TaGe (Pnma, no. 62) by DFT (r2SCAN) → mean specific surface energy of the Wulff polyhedron 0.902 J m-2, Wulff area ratio A_{hkl}/A_total for the dominant form 43 %, flatness of the equilibrium crystal shape 1.14, crystal elongation from the Wulff construction 1.42, ECS sphericity 0.85, 5 nm particle formation energy 0.061 eV/atom
ZrWAl6 (C2/m, no. 12) by DFT (r2SCAN) → mean specific surface energy of the Wulff polyhedron 1.613 J m-2, flatness of the equilibrium crystal shape 1.02, crystal elongation from the Wulff construction 1.08, ECS sphericity 0.91, 5 nm particle formation energy -0.125 eV/atom
Bi13O20 (P23, no. 195) by r²SCAN+rVV10 → mean specific surface energy of the Wulff polyhedron 0.655 J m-2, flatness of the equilibrium crystal shape 1, crystal elongation from the Wulff construction 1, 5 nm particle formation energy -1.223 eV/atom
Fe8Co (R-3) by DFT (r2SCAN) → mean specific surface energy of the Wulff polyhedron 2.61 J m-2, flatness of the equilibrium crystal shape 1, crystal elongation from the Wulff construction 1.01, ECS sphericity 0.97, 5 nm particle formation energy 0.177 eV/atom
Sr2Ga2GeO7 (P-42_1m, no. 113) by r²SCAN+rVV10 → mean specific surface energy of the Wulff polyhedron 1.16 J m-2, flatness of the equilibrium crystal shape 1.309, crystal elongation from the Wulff construction 1, 5 nm particle formation energy -2.412 eV/atom
CdGa2SnAs4 (I-4, no. 82) by r²SCAN+rVV10 → mean specific surface energy of the Wulff polyhedron 0.781 J m-2, Wulff area ratio A_{hkl}/A_total for the dominant form 52 %, flatness of the equilibrium crystal shape 1.01, crystal elongation from the Wulff construction 1, ECS sphericity 0.95, 5 nm particle formation energy -0.138 eV/atom
Mg2ZrCu (P4/mmm, no. 123) by DFT (r2SCAN) → mean specific surface energy of the Wulff polyhedron 1.262 J m-2, flatness of the equilibrium crystal shape 1, crystal elongation from the Wulff construction 1.03, 5 nm particle formation energy 0.199 eV/atom
MoMn3Ni12 (Im-3m, no. 229) by DFT (r2SCAN) → mean specific surface energy of the Wulff polyhedron 2.40 J m-2, flatness of the equilibrium crystal shape 1, crystal elongation from the Wulff construction 1, ECS sphericity 0.96, 5 nm particle formation energy 0.062 eV/atom